We ran PBEsol on r2SCAN geometries on W diffusing by the vacancy mechanism in Al3 Ni2 in P-3m1 (on Al's site, paired with a vacancy of Al) (remark: the same calculation in r2SCAN missed its lab check) and found that its activation energy for diffusion with a frozen-in vacancy concentration is 0.85 eV.

We ran RPBE on r2SCAN geometries on Na diffusing by the vacancy mechanism in vanadium mononitride (VN) in P-6m2 (on V's site, paired with a vacancy of V) (remark: the same calculation in r2SCAN missed its lab check; a structure wasn't relaxed in its final electronic state) and found that its activation energy for diffusion with a frozen-in vacancy concentration is 1.95 eV.

When Y diffusing by the vacancy mechanism in Al3 Ru2 in I4/mmm (on Ru's site, paired with a vacancy of Ru) is calculated with optB86b-vdW on r2SCAN geometries (remark: the same calculation in r2SCAN missed its lab check; an upper bound), the activation energy for diffusion with a frozen-in vacancy concentration is 2.33 eV.

We ran r²SCAN on Cr diffusing by the vacancy mechanism in titanium silicocarbide (Ti3SiC2) in P63/mmc (on Si's site, paired with a vacancy of Si) (remark: this method missed its lab check) and found that its activation energy for diffusion with a frozen-in vacancy concentration is 0.83 eV.

We ran optB86b-vdW on r2SCAN geometries on Mn diffusing by the vacancy mechanism in Al1 C1 Ta2 in P63/mmc (on Al's site, paired with a vacancy of Al) (remark: the same calculation in r2SCAN missed its lab check) and found that its activation energy for diffusion with a frozen-in vacancy concentration is 0.94 eV.

We ran RPBE on r2SCAN geometries on Mn diffusing by the vacancy mechanism in niobium monocarbide (NbC) in Fm-3m (on Nb's site, paired with a vacancy of Nb) (remark: the same calculation in r2SCAN missed its lab check; the ideal crystal is unstable in this method) and found that its activation energy for diffusion with a frozen-in vacancy concentration is 4.04 eV.

We ran RPBE on r2SCAN geometries on Cr diffusing by the vacancy mechanism in titanium monosilicide (TiSi) in Pnma (on Ti's site, paired with a vacancy of Ti, axes b < c < a) (remark: the same calculation in r2SCAN missed its lab check) and found that its activation energy for diffusion with a frozen-in vacancy concentration is 2.74 eV.

We ran PBEsol on r2SCAN geometries on La diffusing by the vacancy mechanism in nickel monoaluminide (NiAl) in Pm-3m (on Ni's site, paired with a vacancy of Ni) (remark: the same calculation in r2SCAN missed its lab check; may not be converged with the cell's size) and found that its activation energy for diffusion with a frozen-in vacancy concentration is 1.32 eV.

We ran RPBE on r2SCAN geometries on Ga diffusing by the vacancy mechanism in molybdenum monocarbide (MoC) in P-6m2 (on C's site, paired with a vacancy of C) (remark: the same calculation in r2SCAN missed its lab check) and found that its activation energy for diffusion with a frozen-in vacancy concentration is 1.80 eV.

We ran PBEsol on r2SCAN geometries on Rh diffusing by the vacancy mechanism in zirconium mononitride (ZrN) in Fm-3m (on N's site, paired with a vacancy of N) (remark: the same calculation in r2SCAN missed its lab check) and found that its activation energy for diffusion with a frozen-in vacancy concentration is 3.28 eV.

We ran RPBE on r2SCAN geometries on Sb diffusing by the vacancy mechanism in copper dialuminide (CuAl2) in I4/mcm (on Al's site, paired with a vacancy of Al) (remark: the same calculation in r2SCAN missed its lab check; an upper bound) and found that its activation energy for diffusion with a frozen-in vacancy concentration is 0.42 eV.

When Ag diffusing by the vacancy mechanism in trinickel silicide (Ni3Si) in Pm-3m (on Ni's site, paired with a vacancy of Ni) is calculated with optB86b-vdW on r2SCAN geometries (remark: the same calculation in r2SCAN missed its lab check; an upper bound), the activation energy for diffusion with a frozen-in vacancy concentration is 0.81 eV.

When Na diffusing by the vacancy mechanism in dititanium nitride (Ti2N) in P42/mnm (on Ti's site, paired with a vacancy of Ti) is calculated with RPBE on r2SCAN geometries (remark: the same calculation in r2SCAN missed its lab check), the activation energy for diffusion with a frozen-in vacancy concentration is 1.91 eV.

We ran optB86b-vdW on r2SCAN geometries on Ru diffusing by the vacancy mechanism in Al1 Mo3 in Pm-3n (on Mo's site, paired with a vacancy of Mo) (remark: the same calculation in r2SCAN missed its lab check; an upper bound) and found that its activation energy for diffusion with a frozen-in vacancy concentration is 2.90 eV.

When Ir diffusing by the vacancy mechanism in titanium monocarbide (TiC) in Fm-3m (on Ti's site, paired with a vacancy of Ti) is calculated with r²SCAN (remark: this method missed its lab check), the activation energy for diffusion with a frozen-in vacancy concentration is 5.81 eV.

When Sb migration by the vacancy mechanism in ScAl in Pm-3m (on Al's site, paired with a vacancy of Al) is calculated with optB86b-vdW on r2SCAN geometries (remark: the same calculation in r2SCAN missed its lab check; the whole cell distorts, so it may depend on the cell's size; an upper bound), the activation energy for diffusion with a frozen-in vacancy concentration is 2.10 eV.

We ran RPBE on r2SCAN geometries on Ir migration by the vacancy mechanism in TaN in P-6m2 (on N's site, paired with a vacancy of N) (remark: the same calculation in r2SCAN missed its lab check) and found that its activation energy for diffusion with a frozen-in vacancy concentration is 2.34 eV.

We ran PBEsol on r2SCAN geometries on Ag diffusing by the vacancy mechanism in niobium mononitride (NbN) in P-6m2 (on Nb's site, paired with a vacancy of Nb) (remark: the same calculation in r2SCAN missed its lab check) and found that its activation energy for diffusion with a frozen-in vacancy concentration is 2.15 eV.

When Ge diffusing by the vacancy mechanism in Ru1 Ti1 in Pm-3m (on Ru's site, paired with a vacancy of Ru) is calculated with optB86b-vdW on r2SCAN geometries (remark: the same calculation in r2SCAN missed its lab check; an upper bound), the activation energy for diffusion with a frozen-in vacancy concentration is 3.87 eV.

We ran RPBE on r2SCAN geometries on Au diffusing by the vacancy mechanism in niobium disilicide (NbSi2) in P6222 (on Si's site, paired with a vacancy of Si) (remark: the same calculation in r2SCAN missed its lab check) and found that its activation energy for diffusion with a frozen-in vacancy concentration is 0.61 eV.

When In diffusing by the vacancy mechanism in purple gold (AuAl2) in Fm-3m (on Al's site, paired with a vacancy of Al) is calculated with optB86b-vdW on r2SCAN geometries (remark: the same calculation in r2SCAN missed its lab check), the activation energy for diffusion with a frozen-in vacancy concentration is 0.72 eV.

We ran RPBE on r2SCAN geometries on Rh migration by the vacancy mechanism in W2C in P-31m (on W's site, paired with a vacancy of W) (remark: the same calculation in r2SCAN missed its lab check) and found that its activation energy for diffusion with a frozen-in vacancy concentration is 2.63 eV.